Calculated properties

At the DFT-r2SCAN level, the Co_Al defect in B2 nickel monoaluminide (remark: not checked against measurements) shows a relaxation volume of -1.2 Å³, a local moment on the solute of 1.9 μB, a change in the total moment from the defect of 2.5 μB, a slope of the formation energy with tensile biaxial strain in the (001) plane of 9 meV/% and a slope of the formation energy with tensile strain under uniaxial stress along [100] of 3 meV/%.

At the r²SCAN+rVV10 level, an O atom (in CH3Cl2HfO; bonded to C and Hf; accepting an H bond from O) of the adsorbed product of the step O-HfCl3* + MeOH → O-HfCl2(OMe)* + HCl (earlier: HfCl4 binds at O-H and loses Cl as HCl) on α-cristobalite SiO2(101) with 4.9 single silanols per nm² (coverage 0.61 per nm²) (remark: the product may have lower forms) shows a bond length O-C of 1.42 Å, a bond length O-Hf of 1.93 Å, a hydrogen-bond length from H to its acceptor (accepted from O) of 1.79 Å and a height above the adsorbate-free surface's top heavy atom of 1.2 Å.

At the DFT-r2SCAN level, the H_i–N_O complex in rutile germanium oxide (in the q = 0 charge state) (remark: such values missed their lab check) shows an initial-state Ge 2p binding-energy shift from the perfect crystal (one atom 2.8 Å from the defect's centre) of 0.06 eV, an initial-state O 1s binding-energy shift from the perfect crystal (mean over 2 atoms 3.0 Å from the defect's centre) of -0.02 eV and an initial-state O 1s binding-energy shift from the perfect crystal (mean over 2 atoms 3.2 Å from the defect's centre) of 0.05 eV.

At the DD-PBE0 on HSE06 geometries level, interstitial Cu in alpha-Al2O3 (space group R-3c) (charge 0, spin 1/2, about C1 symmetry, nucleus: Al with 5 O at 1.79 to 2.21 Å and 1 Cu at 2.12 Å, with the most spin) (remark: this charge is never the stable one) shows a quadrupole coupling eQVzz/h of ²⁷Al of -19.9 MHz and a net spin on the atom (in its Voronoi cell) of 0.271 electrons.

At the r²SCAN-D4//ωB97X-D3(BJ) level, the vapor-phase conversion of MoO2F2 and AlH(CH3)2 into MoH(O)2F and Al(CH3)2F by exchange of ligands (remark: not checked against measurements) shows a transition-state enthalpy at 298 K (relative to the separated reactants, singlet path, step 2 of 2) of -108.8 kJ/mol.

According to PBEsol at r²SCAN's lattice, the Si_In–P_In complex in cubic indium monophosphide (space group F-43m) (charge +1, Cs symmetry, local vibrational mode: the 2nd highest of 10 found about its light atoms) (remark: the defect has a further local mode, which wasn't calculated; further local modes may be missing) has a harmonic wavenumber (64-site cell, one k-point) of 409 cm-1.

At the DFT-HSE06 level, In on Hf's site in monoclinic HfO2 (space group P21/c) (charge +1, spin 1, about C1 symmetry, nucleus: O with 3 Hf at 2.10 to 2.15 Å and 1 O at 2.32 Å, 5.04 Å from the atom with the most spin) (remark: a lower, rearranged state exists) shows a principal ¹⁷O hyperfine value (smallest in size) of 1.67 MHz, a principal ¹⁷O hyperfine value (middle in size) of 2.16 MHz, a principal ¹⁷O hyperfine value (largest in size) of -78.7 MHz and a core-polarization part of the isotropic ¹⁷O hyperfine coupling of 22.9 MHz.

According to HSE06 ΔSCF on r²SCAN+rVV10 geometries, a surface Ti atom (bonded to 7 O; 1.4 Å below the adsorbate-free surface's top heavy atom) beside reacted F2 (split into 2 × F (on Ti)) on bare TiO2 anatase (101) surface (0.86 nm⁻² coverage) (remark: its lab check passed, but had no case like this; its calibration, in a metal, may not carry over; other products may be lower; less sure for a transition metal in a compound) has a core-level Ti 2p3/2 binding energy (from the vacuum level of the adsorbate-free surface, calibrated to one measured line) of 463.79 eV.

According to ωB97M-V/SMD//B3LYP-D4 with no outer waters, C3H7NO2 in water (singlet, protonated at amine N; ligand, in any protonation state: L-alaninate) has a HOMO energy of -9.935 eV, a LUMO energy (may be a diffuse state) of 1.035 eV, a continuum solvation energy of -184.0 kJ/mol and a dipole moment of 15.22 D.

According to rev-vdW-DF2, Mo(CH2CHCH2)Cp(CO)2 adsorbed on Mo(110) precovered with 4.6 NH per nm² (surface cell area 1.75 nm²) has a net Bader charge on the adsorbate of -2.95 e, a work function change on adsorption of -0.36 eV and a highest harmonic wavenumber of the adsorbate of 3156 cm-1.

At the r²SCAN+rVV10 level, one NO molecule in Si40O40N18C10H14 model of amorphous SiOCN with 11 at.% hydrogen (most favorable site in one cell, center to nearest glass atom 2.82 Å before insertion, shortest contact after insertion 2.72 Å for O–H, no thermal motion) (remark: the glass is a bond-switching model; the search can miss sites where the gas takes an electron or reacts) shows a Bader charge of the molecule of -0.02 e, a share of the free molecule's spin that stays on it of 0.99, a bond length in the molecule of 1.166 Å, a largest displacement of an atom of the glass of 0.04 Å and a strain energy of the glass of 0.00 eV.

At the rev-vdW-DF2 with HSE06 band edges level, In on Mg's site in MgAl2O4 spinel (space group Fd-3m) (with the pure elements as reservoirs) (remark: not checked against measurements) shows a formation energy with Fermi level in mid gap of 3.72 eV and a most stable charge with Fermi level in mid gap of 1 e.

At the DFT-r2SCAN level, Al-for-Ru substitution at the CSL interface of RuAl(110) and TiN(111) (Ti-terminated) (lowest-energy site, 1 antisite per 1.64 nm², 13:21 surface-cell coincidence, twist 11.3°, TiN strain 1.7% and -1.2%) (remark: an idealized interface, with no sites tried inside the TiN) shows a shortest Al-Ru distance from the antisite atom of 2.66 Å, a shortest Al-Al distance from the antisite atom of 2.67 Å, a shortest Al-Ti distance from the antisite atom of 2.81 Å, a Bader charge of the Al antisite atom of 0.58 e, a Hirshfeld magnetic moment of the Al antisite atom of 0.00 μB and a Voronoi volume of the Al antisite atom of 15.2 Å³.

At the LAK on r²SCAN geometries level, an O atom (bonded to 4 In; 3.12 Å from the defect) at an O vacancy (charge 0; the missing O was bonded to 4 In; nearest metals In at 2.0 Å, In at 2.1 Å, In at 2.3 Å, In at 2.4 Å and In at 3.5 Å) in amorphous indium zinc oxide with an atomic In:Zn ratio of 5:1 (remark: such values missed their lab check; a learned potential made the glass; it may ionize in a larger cell; the sign means little, as η is near 1) shows a quadrupole coupling C_Q of ¹⁷O of 0.95 MHz.

At the ωB97M-V//ωB97X-D3(BJ) level, gaseous RhCl2(NH2) (name: amidodichlororhodium) (remark: a ground state's spin is unsure) shows a Rh 4d share of the orbital emptied by vertical ionization of 68 %, a Cl 3p share of the orbital emptied by vertical ionization of 27 %, a Rh 5s share of the orbital emptied by vertical ionization of 4 % and a root-mean-square radius of the orbital emptied by vertical ionization of 1.5 Å.

At the B3LYP-D4/C-PCM level, the second intermediate in the aqueous cleavage of the Si-O bond of SiF3-OSi(OH)3 (a cluster model of SiO2) by water (helped by ethylenediamine) (3 further explicit waters, etchant at 1 mol/L, associative path; at this point: adduct) shows a Si-O distance (bond to the leaving group) of 1.638 Å.